Simulation summary

When WLuO4 [Cmmm] is calculated with MACE-MPA-0 (machine-learned potential) (remark: without LO-TO splitting), the top optical phonon is 761 cm-1.

We ran PET-OMat-S (machine-learned potential) on CuCdSb [F-43m] and found that its volume is 21.5 Å³/atom.

We ran HLE16 on Rb2LuInI6 [Fm-3m] and found that its hole mass (harmonic mean over directions) is 0.582 m_e.

We ran GGA-PBEsol on ZnAg2Au [P4/mmm] (on the lattice of AuCu2Zn) and found that its density of states within about 0.2 eV of the Fermi level is 0.269 states/eV per atom and its mean Fermi velocity is 10.81 10⁵ m/s.